Computed values

With r2SCAN, we obtain for the (710) surface plane of orthorhombic Zn3Sn4O7 (space group Cmc2_1) a surface energy of 0.44 J/m2.
With HSE06, we obtain for monoclinic PbLaBi3Nb2O11Te (space group P2_1/m) a calculated bandgap of 0.00 eV.
Calculations on the (112) surface plane of tetragonal Ti2Ni2Sn (space group P4_2/mnm) (spin-unpolarized) with r2SCAN yield a surface energy of 1.91 J/m2.
With r2SCAN with independent particles and G0W0's gap, we obtain for orthorhombic AlSbO4 (space group Cmm2) (gap: G0W0, wavelength: 589, thickness: 500) a spread in the absorption edge across light polarizations of 0.03 eV, an abs. coeff. (589 nm) of 0.00 per μm, a theoretical maximum solar cell efficiency for a film 500 nm thick of 0.8 % and a high-frequency dielectric constant ε∞ in the independent-particle approximation of 3.32.